Computed values

| Formula | Symmetry | Case | Theory | Result |
|---|---|---|---|---|
| LaRu2As2 | I4/mmm | (100) surface, 6.3 Å film | GGA-PBEsol | mean distance to the nearest neighbour 2.530 Å; distance between the film's outermost nuclei 4.399 Å; shortest distance between two atoms 2.329 Å |
| MgAg2 | C2/m | (110) surface, 8.9 Å film | GGA-PBE | mean distance to the nearest neighbour 2.832 Å; distance between the film's outermost nuclei 8.013 Å; shortest distance between two atoms 2.768 Å |
| GaSn (10-10) | P63/mmc | 7.6 Å slab | GGA-PBE | mean distance to the nearest neighbour 2.748 Å; distance between the film's outermost nuclei 5.198 Å; shortest distance between two atoms 2.574 Å |
| Ag3Zn (111) | Pm-3m | 4.6 Å slab | GGA-PBEsol | mean distance to the nearest neighbour 2.759 Å; distance between the film's outermost nuclei 2.347 Å; shortest distance between two atoms 2.759 Å |
| Bi2InSbS2Te4 | Pm | 2D form, thickness of 2 layers | PBE+D3(BJ) | mean distance to the nearest neighbour 2.878 Å; height between the outermost atoms 16.57 Å; mean spacing of the layers 9.704 Å |
| TaNb | Pm-3m | (110) surface, 9.3 Å film | GGA-PBEsol | mean distance to the nearest neighbour 2.748 Å; distance between the film's outermost nuclei 6.794 Å; shortest distance between two atoms 2.728 Å |
| ThCu2Si2 | P4/nmm | (100) surface, 8.2 Å film | r²SCAN | mean distance to the nearest neighbour 2.500 Å; distance between the film's outermost nuclei 6.381 Å; shortest distance between two atoms 2.340 Å |
| CSi4 (110) | C2/m | 9.5 Å slab | GGA-PBE | mean distance to the nearest neighbour 2.118 Å; distance between the film's outermost nuclei 9.295 Å; shortest distance between two atoms 1.351 Å |
| Nb2CN (11-20) | P-6m2 | 4.5 Å slab | GGA-PBEsol | mean distance to the nearest neighbour 2.096 Å; distance between the film's outermost nuclei 2.773 Å; shortest distance between two atoms 2.042 Å |
| NbWGe2Si2 (100) | C2/m | 12.2 Å slab | r²SCAN | mean distance to the nearest neighbour 2.601 Å; distance between the film's outermost nuclei 10.87 Å; shortest distance between two atoms 2.490 Å |
| ullmannite-type PdSbS (001) | P213 | 6.3 Å slab | GGA-PBE | mean distance to the nearest neighbour 2.474 Å; distance between the film's outermost nuclei 4.607 Å; shortest distance between two atoms 2.468 Å |
| CdHgBe2S4 (11-20) | P3m1 | 3.7 Å slab | GGA-PBEsol | mean distance to the nearest neighbour 2.170 Å; distance between the film's outermost nuclei 2.689 Å; shortest distance between two atoms 2.001 Å |
| Si3C2Ge (100) | Imm2 | 4.9 Å slab | GGA-PBE | mean distance to the nearest neighbour 1.956 Å; distance between the film's outermost nuclei 4.546 Å; shortest distance between two atoms 1.815 Å |
| karrooite (MgTi2O5) | Cmcm | (001) surface, 10.1 Å film | GGA-PBE | mean distance to the nearest neighbour 1.849 Å; distance between the film's outermost nuclei 9.069 Å; shortest distance between two atoms 1.681 Å |
| TiCrTe4 | C2/m | 2D form, 1 layer thick | rev-vdW-DF2 | mean distance to the nearest neighbour 2.712 Å; height between the outermost atoms 3.490 Å; lattice constant a 3.739 Å; lattice constant b 6.250 Å |
| YScInN3 (11-20) | P3m1 | 10.1 Å slab | GGA-PBE | mean distance to the nearest neighbour 2.184 Å; distance between the film's outermost nuclei 8.594 Å; shortest distance between two atoms 2.047 Å |
| AuCuSn2 (10-10) | P-3m1 | 3.7 Å slab | GGA-PBEsol | mean distance to the nearest neighbour 2.612 Å; distance between the film's outermost nuclei 1.886 Å; shortest distance between two atoms 2.610 Å |
| Rh3Te2 (100) | Cmcm | 3.7 Å slab | GGA-PBEsol | mean distance to the nearest neighbour 2.514 Å; distance between the film's outermost nuclei 3.360 Å; shortest distance between two atoms 2.504 Å |
| LaCu2Ge2 (100) | I4/mmm | 8.4 Å slab | GGA-PBEsol | mean distance to the nearest neighbour 2.546 Å; distance between the film's outermost nuclei 6.581 Å; shortest distance between two atoms 2.377 Å |
| ZrTi7N4 (010) | Amm2 | 3.5 Å slab | GGA-PBE | mean distance to the nearest neighbour 2.030 Å; distance between the film's outermost nuclei 2.583 Å; shortest distance between two atoms 1.997 Å |
| BiSbSe2I2 | Pmc21 | 2D form, 1 layer thick | PBE+D3(BJ) | mean distance to the nearest neighbour 2.846 Å; height between the outermost atoms 11.70 Å; lattice constant a 4.182 Å; lattice constant b 8.835 Å |
| Sr2MgB2S6 (100) | C2/m | 14.5 Å slab | GGA-PBEsol | mean distance to the nearest neighbour 2.090 Å; distance between the film's outermost nuclei 14.29 Å; shortest distance between two atoms 1.762 Å |
| SrAl2Si2 | P-3m1 | (10-11) surface, 9.7 Å film | GGA-PBEsol | mean distance to the nearest neighbour 2.597 Å; distance between the film's outermost nuclei 7.557 Å; shortest distance between two atoms 2.393 Å |
| Ta2W2Mo (110) | I4mm | 9.1 Å slab | GGA-PBE | mean distance to the nearest neighbour 2.705 Å; distance between the film's outermost nuclei 6.761 Å; shortest distance between two atoms 2.634 Å |
| Pt2Se3S | - | 2D form | GGA-PBEsol | mean distance to the nearest neighbour 2.443 Å; height between the outermost atoms 2.675 Å; lattice constant a 3.654 Å; lattice constant b 6.331 Å; mean distance from S to its 3 nearest neighbours 2.399 Å; mean distance from Se to its 3 nearest neighbours 2.493 Å |
| Al5P4As (100) | Imm2 | 7.8 Å slab | r²SCAN | mean distance to the nearest neighbour 2.337 Å; distance between the film's outermost nuclei 6.486 Å; shortest distance between two atoms 2.313 Å |
| Rh3Al (0001) | P63/mmc | 8.6 Å slab | r²SCAN | mean distance to the nearest neighbour 2.606 Å; distance between the film's outermost nuclei 6.402 Å; shortest distance between two atoms 2.592 Å |
| ScAlN2 (10-10) | R-3m | 4.3 Å slab | DFT-LDA | mean distance to the nearest neighbour 1.919 Å; distance between the film's outermost nuclei 3.900 Å; shortest distance between two atoms 1.765 Å |
| HgCdSTe (11-20) | P3m1 | 6.6 Å slab | r²SCAN | mean distance to the nearest neighbour 2.563 Å; distance between the film's outermost nuclei 5.030 Å; shortest distance between two atoms 2.466 Å |
| NaI | Fm-3m | (110) surface, 4.5 Å film | GGA-PBEsol | mean distance to the nearest neighbour 3.019 Å; distance between the film's outermost nuclei 2.569 Å; shortest distance between two atoms 3.019 Å |
| MgScAlO4 | R3m | (11-20) surface, 6.5 Å film | GGA-PBE | mean distance to the nearest neighbour 1.898 Å; distance between the film's outermost nuclei 5.278 Å; shortest distance between two atoms 1.778 Å |
| Ag | Fm-3m | (001) surface, 8.3 Å film | GGA-PBE | mean distance to the nearest neighbour 2.903 Å; distance between the film's outermost nuclei 6.131 Å; shortest distance between two atoms 2.903 Å |